Computed values

KHgRuCl6 (P312) by r2SCAN+rVV10 -> nearest neighbours (Ru–Cl) 2.36 Å, nearest neighbours (Hg–Cl) 2.69 Å, nearest neighbours (K–Cl) 3.06 Å